formula & symmetry & functional & remark & result \\
\hline
SbSe2 & C2/m & r2SCAN+rVV10 shifted to the HSE06 gap & - & theoretical energy difference ΔE (absorption onset minus band gap) 0.11 eV; photon energy at which the direct absorption coefficient reaches 10 μm⁻¹ 1.79 eV; α_dir(589 nm) 25 per μm; ideal solar cell efficiency η (thickness L = 0.5 μm, direct absorption) 28.9 % \\
strontium rhodium tin oxide Sr₂RhSnO₆ & P2₁/c, No. 14 & r2SCAN shifted to the HSE06 gap & - & theoretical energy difference ΔE (absorption onset minus band gap) 0.17 eV; photon energy at which the direct absorption coefficient reaches 10 μm⁻¹ 1.73 eV; ideal solar cell efficiency η (thickness L = 0.5 μm, direct absorption) 23.8 % \\
mercury manganese bromide Hg₃MnBr₈ & R3̄m, No. 166 & r2SCAN+U+rVV10 shifted to the HSE06 gap & - & theoretical energy difference ΔE (absorption onset minus band gap) 0.63 eV; photon energy at which the direct absorption coefficient reaches 10 μm⁻¹ 3.74 eV; α_dir(589 nm) 0.00 per μm; ideal solar cell efficiency η (thickness L = 0.5 μm, direct absorption) 2.8 % \\
barium vanadium nitride Ba₄VN₄ & P1̄, No. 2 & r2SCAN shifted to the HSE06 gap & - & theoretical energy difference ΔE (absorption onset minus band gap) 0.10 eV; photon energy at which the direct absorption coefficient reaches 10 μm⁻¹ 0.60 eV; α_dir(589 nm) 9.2 per μm; ideal solar cell efficiency η (thickness L = 0.5 μm, direct absorption) 7.9 % \\
bismuth gold oxide BiAuO₃ & Pbcm, No. 57 & r2SCAN shifted to the HSE06 gap & - & theoretical energy difference ΔE (absorption onset minus band gap) 0.38 eV; photon energy at which the direct absorption coefficient reaches 10 μm⁻¹ 3.12 eV; α_dir(589 nm) 0.00 per μm; ideal solar cell efficiency η (thickness L = 0.5 μm, direct absorption) 12.7 % \\
CuTcO4 & Cmcm & r2SCAN shifted to the HSE06 gap & - & theoretical energy difference ΔE (absorption onset minus band gap) 0.12 eV; photon energy at which the direct absorption coefficient reaches 10 μm⁻¹ 1.49 eV; α_dir(589 nm) 52 per μm; ideal solar cell efficiency η (thickness L = 0.5 μm, direct absorption) 28.6 % \\
terbium rhodium bromide Tb₆RhBr₁₀ & P1̄, No. 2 & r2SCAN+rVV10 shifted to the HSE06 gap & 4f levels left out & theoretical energy difference ΔE (absorption onset minus band gap) 0.09 eV; photon energy at which the direct absorption coefficient reaches 10 μm⁻¹ 1.51 eV; α_dir(589 nm) 13 per μm; ideal solar cell efficiency η (thickness L = 0.5 μm, direct absorption) 10.4 % \\
CsSnI3 & Pnma & r2SCAN+rVV10 shifted to the HSE06 gap & - & theoretical energy difference ΔE (absorption onset minus band gap) 0.06 eV; photon energy at which the direct absorption coefficient reaches 10 μm⁻¹ 1.96 eV; α_dir(589 nm) 13 per μm; ideal solar cell efficiency η (thickness L = 0.5 μm, direct absorption) 30.0 % \\